Calculations on cleavage through a sheet of Ge on Si sites in the (111) plane of CoSi2 (Fm-3m) (fluorite-type structure, 2.05 Ge per nm² or 1 per 4 primitive cells of the plane, neutral cell, cut between atomic planes 1.53 Å apart, with Si outermost on both sides) with r²SCAN yield a cohesive stress at a rigid separation of 0.25 Å of 25.8 GPa, a cohesive stress at a rigid separation of 0.41 Å of 28.6 GPa, a cohesive stress at a rigid separation of 0.45 Å of 28.6 GPa, a cohesive stress at a rigid separation of 0.65 Å of 25.8 GPa, a cohesive stress at a rigid separation of 0.9 Å of 20.2 GPa and a cohesive stress at a rigid separation of 1.4 Å of 8.00 GPa.
With r²SCAN, we obtain for brittle cleavage parallel to the (11-20) crystallographic plane of Hf (P6_3/mmc, #194) (cleaved between atomic layers spaced 1.60 Å apart) (remark: r2SCAN probably overstates the clean faces' magnetism) a cohesive stress at a rigid separation of 0.15 Å of 9.10 GPa, a cohesive stress at a rigid separation of 0.3 Å of 15.1 GPa, a cohesive stress at a rigid separation of 0.45 Å of 18.1 GPa, a cohesive stress at a rigid separation of 0.6 Å of 19.6 GPa, a cohesive stress at a rigid separation of 0.8 Å of 20.5 GPa and a cohesive stress at a rigid separation of 1.05 Å of 19.8 GPa.
With r²SCAN, we obtain for brittle cleavage parallel to the (101) crystallographic plane of BaTiO3 (P4mm, #99) (tetragonal perovskite structure, symmetric O/O termination, planes 0.05 Å apart) (remark: in r2SCAN the structure is unstable, or nearly so, even before it's strained) a cohesive stress at a rigid separation of 0.15 Å of 12.4 GPa, a cohesive stress at a rigid separation of 0.3 Å of 19.6 GPa, a cohesive stress at a rigid separation of 0.45 Å of 23.0 GPa, a cohesive stress at a rigid separation of 0.6 Å of 23.9 GPa, a cohesive stress at a rigid separation of 0.8 Å of 22.9 GPa and a cohesive stress at a rigid separation of 1.05 Å of 19.9 GPa.
With r²SCAN, we obtain for brittle cleavage parallel to the (11-20) crystallographic plane of MoC (P-6m2, #187) (structure type WC, layer spacing d = 1.46 Å at the cleavage plane, two Mo–C-terminated surfaces) a cohesive stress at a rigid separation of 1.05 Å of 43.3 GPa, a cohesive stress at a rigid separation of 1.4 Å of 26.6 GPa, a cohesive stress at a rigid separation of 1.9 Å of 12.1 GPa, a cohesive stress at a rigid separation of 2.6 Å of 4.74 GPa and a cohesive stress at a rigid separation of 3.6 Å of 1.33 GPa.
Calculations on decohesion at a (100) layer of aluminum atoms substituting for iron in Fe (Im-3m, #229) (1 Al per 4 primitive in-plane unit cells (planar density 3.22 × 10¹⁴ cm⁻²), electrically neutral cell, fracture plane between layers initially 1.39 Å apart) with GGA-PBEsol yield a cohesive stress at a rigid separation of 0.25 Å of 25.7 GPa, a cohesive stress at a rigid separation of 0.45 Å of 34.9 GPa, a cohesive stress at a rigid separation of 0.65 Å of 37.4 GPa, a cohesive stress at a rigid separation of 0.9 Å of 32.6 GPa, a cohesive stress at a rigid separation of 1.4 Å of 19.5 GPa and a cohesive stress at a rigid separation of 2.2 Å of 8.95 GPa.
With r²SCAN, we obtain for brittle cleavage parallel to the (11-20) crystallographic plane of SiC (P6_3mc, #186) (4H, initial layer spacing at the cut 1.54 Å, two (Si+C)-terminated surfaces) a cohesive stress at a rigid separation of 1.05 Å of 43.4 GPa, a cohesive stress at a rigid separation of 1.4 Å of 27.0 GPa, a cohesive stress at a rigid separation of 1.9 Å of 11.2 GPa, a cohesive stress at a rigid separation of 2.6 Å of 3.18 GPa and a cohesive stress at a rigid separation of 3.6 Å of 0.62 GPa.
Calculations on brittle cleavage parallel to the (11-20) crystallographic plane of Sc (P6_3/mmc, #194) (cleaved between atomic layers spaced 1.67 Å apart) with r²SCAN (remark: a lower, probably false magnetic state was set aside) yield a cohesive stress at a rigid separation of 1.05 Å of 12.1 GPa, a cohesive stress at a rigid separation of 1.4 Å of 11.0 GPa, a cohesive stress at a rigid separation of 1.9 Å of 8.44 GPa, a cohesive stress at a rigid separation of 2.6 Å of 4.85 GPa and a cohesive stress at a rigid separation of 3.6 Å of 1.74 GPa.
Calculations on brittle cleavage parallel to the (001) crystallographic plane of TiO2 (I4_1/amd, #141) (anatase-type lattice, both cleavage surfaces ending in O, separated where the atomic layers are 1.58 Å apart) with r²SCAN yield a cohesive stress at a rigid separation of 1.05 Å of 11.7 GPa, a cohesive stress at a rigid separation of 1.4 Å of 6.69 GPa, a cohesive stress at a rigid separation of 1.9 Å of 2.88 GPa, a cohesive stress at a rigid separation of 2.6 Å of 0.83 GPa and a cohesive stress at a rigid separation of 3.6 Å of 0.29 GPa.
Calculations on brittle cleavage parallel to the (10-10) crystallographic plane of SiO2 (P3_121, #152) (α-quartz structure, cleaved between atomic planes 0.61 Å apart, Si-terminated on one side and O-terminated on the other) with r²SCAN yield a cohesive stress at a rigid separation of 1.05 Å of 50.6 GPa, a cohesive stress at a rigid separation of 1.4 Å of 15.7 GPa, a cohesive stress at a rigid separation of 1.9 Å of 1.82 GPa, a cohesive stress at a rigid separation of 2.6 Å of 0.63 GPa and a cohesive stress at a rigid separation of 3.6 Å of 0.12 GPa.
With r²SCAN, we obtain for decohesion at a (111) layer of selenium atoms substituting for rhodium in Rh (Fm-3m, #225) (1 Se per 4 primitive in-plane unit cells (planar density 4.0 × 10¹⁴ cm⁻²), electrically neutral cell, fracture plane between layers initially 2.19 Å apart) (remark: r2SCAN probably overstates the clean faces' magnetism) a cohesive stress at a rigid separation of 0.25 Å of 21.9 GPa, a cohesive stress at a rigid separation of 0.45 Å of 25.8 GPa, a cohesive stress at a rigid separation of 0.65 Å of 24.3 GPa, a cohesive stress at a rigid separation of 0.9 Å of 20.2 GPa, a cohesive stress at a rigid separation of 1.4 Å of 11.5 GPa and a cohesive stress at a rigid separation of 2.2 Å of 3.89 GPa.
Calculations on brittle cleavage parallel to the (110) crystallographic plane of CoAl (Pm-3m, #221) (cleaved between atomic layers 1.99 Å apart, each surface terminated by both Co and Al) with r²SCAN (remark: alternating moments, which are left out, would lower it) yield a cohesive stress at a rigid separation of 0.15 Å of 21.2 GPa, a cohesive stress at a rigid separation of 0.3 Å of 32.8 GPa, a cohesive stress at a rigid separation of 0.45 Å of 37.5 GPa, a cohesive stress at a rigid separation of 0.53 Å of 38.1 GPa, a cohesive stress at a rigid separation of 0.6 Å of 37.7 GPa and a cohesive stress at a rigid separation of 0.8 Å of 34.3 GPa.
Calculations on cleavage through a sheet of Cr on Mo sites in the (001) plane of MoSi2 (I4/mmm) (C11b structure, 2.44 Cr per nm² or 1 per 4 primitive cells of the plane, neutral cell, cut between atomic planes 1.33 Å apart, with Si outermost on both sides) with r²SCAN yield a cohesive stress at a rigid separation of 0.25 Å of 27.1 GPa, a cohesive stress at a rigid separation of 0.45 Å of 34.0 GPa, a cohesive stress at a rigid separation of 0.58 Å of 34.9 GPa, a cohesive stress at a rigid separation of 0.65 Å of 34.7 GPa, a cohesive stress at a rigid separation of 0.9 Å of 31.4 GPa and a cohesive stress at a rigid separation of 1.4 Å of 18.6 GPa.
Calculations on cleavage through a sheet of As on Ru sites in the (0001) plane of Ru (P63/mmc) (3.95 As per nm² or 1 per 4 primitive cells of the plane, neutral cell, cut between atomic planes 2.13 Å apart) with r²SCAN (remark: r2SCAN probably overstates the clean faces' magnetism) yield a cohesive stress at a rigid separation of 0.25 Å of 27.1 GPa, a cohesive stress at a rigid separation of 0.45 Å of 31.8 GPa, a cohesive stress at a rigid separation of 0.65 Å of 30.1 GPa, a cohesive stress at a rigid separation of 0.9 Å of 25.9 GPa, a cohesive stress at a rigid separation of 1.4 Å of 16.1 GPa and a cohesive stress at a rigid separation of 2.2 Å of 5.85 GPa.
With GGA-PBEsol, we obtain for cleavage on the (001) plane of FePt (P4/mmm) (L10 structure, cut between atomic planes 1.86 Å apart, with Fe outermost on one side and Pt on the other) a cohesive stress at a rigid separation of 0.15 Å of 17.4 GPa, a cohesive stress at a rigid separation of 0.3 Å of 28.0 GPa, a cohesive stress at a rigid separation of 0.45 Å of 33.5 GPa, a cohesive stress at a rigid separation of 0.6 Å of 35.1 GPa, a cohesive stress at a rigid separation of 0.8 Å of 33.6 GPa and a cohesive stress at a rigid separation of 1.05 Å of 28.6 GPa.
With r²SCAN, we obtain for brittle cleavage parallel to the (0001) crystallographic plane of CrSi2 (P6_222, #180) (C40 structure, cleaved between layers 2.10 Å apart, both surfaces terminated by Cr and Si) a cohesive stress at a rigid separation of 1.4 Å of 4.91 GPa, a cohesive stress at a rigid separation of 1.9 Å of 2.47 GPa, a cohesive stress at a rigid separation of 2.6 Å of 1.40 GPa and a cohesive stress at a rigid separation of 3.6 Å of 0.42 GPa.
With r²SCAN, we obtain for (01-12) cleavage through a layer of interstitial H in LiTaO3 (R3c, #161) (LiNbO3-type, H areal density 7.12 nm⁻² = 2 per primitive cell of the cleavage plane, neutral cell, 1.03 Å interlayer cut, one side Li-terminated and the other O-terminated) a cohesive stress at a rigid separation of 0.25 Å of 14.4 GPa, a cohesive stress at a rigid separation of 0.45 Å of 17.2 GPa, a cohesive stress at a rigid separation of 0.65 Å of 16.4 GPa, a cohesive stress at a rigid separation of 0.9 Å of 13.7 GPa, a cohesive stress at a rigid separation of 1.4 Å of 7.93 GPa and a cohesive stress at a rigid separation of 2.2 Å of 2.76 GPa.
With r²SCAN, we obtain for decohesion at a (100) layer of cadmium atoms substituting for copper in Cu (Fm-3m, #225) (1 Cd per 4 primitive in-plane unit cells (planar density 3.92 × 10¹⁴ cm⁻²), electrically neutral cell, fracture plane between layers initially 1.79 Å apart) a cohesive stress at a rigid separation of 2.2 Å of 4.06 GPa.
With r²SCAN, we obtain for decohesion at a (100) layer of molybdenum atoms substituting for titanium in TiN (Fm-3m, #225) (1 Mo per 4 primitive 2D cells (2.79 nm⁻²), neutral cell, cleavage plane between layers 2.12 Å apart, both faces expose Ti and N) a cohesive stress at a rigid separation of 2.2 Å of 2.70 GPa.